Calculated properties

DFT (r2SCAN) gives a Zn atom (bonded to 4 O; 2.99 Å from the defect) at interstitial H (charge -1; as a hydroxyl; nearest metals Zn at 2.4 Å, Zn at 2.4 Å, Zn at 2.4 Å, Zn at 2.9 Å and Zn at 3.0 Å) in amorphous-phase InGaZnO4 (remark: not checked against measurements; a learned potential made the glass; metals trap two of the electrons, and in HSE06 such forms are almost never as stable as charge +1; includes a lasting rearrangement of the glass; without the cell's charged background, about 0.2 eV higher per unit of positive charge; with the core hole its sign may differ) a Zn 1s XPS binding energy shift (initial-state approximation) referenced to the mean of all Zn sites in the defect-free film of -0.16 eV and a Zn 1s BE shift (initial state only, same atom, defective minus pristine) of -0.32 eV.